formula & space group & system & functional & remark & result \\
\hline
Ru$_{2}$Al$_{3}$ & I4/mmm & Vac$_\text{Ru}$-C$_\text{i}$ complex & LAK + defect scattering theory & not checked against measurements; only metastable, as the same atoms are lower as a pair & direction-averaged residual resistivity per atomic percent in the dilute limit 73.3 μΩ cm per at.% \\
gaseous Co(acac)2 & - & name: bis(acetylacetonato)cobalt & G0W0@ωB97X-D3(BJ)//ωB97X-D3(BJ) & not checked against measurements & ionization energy of occupied level 1, counted from the highest, degenerate levels grouped 8.5 eV; ionization energy of occupied level 2, counted from the highest, degenerate levels grouped 8.7 eV; ionization energy of occupied level 3, counted from the highest, degenerate levels grouped 8.7 eV; ionization energy of occupied level 4, counted from the highest, degenerate levels grouped 9.0 eV; ionization energy of occupied level 5, counted from the highest, degenerate levels grouped 9.3 eV; ionization energy of occupied level 6, counted from the highest, degenerate levels grouped 10.1 eV \\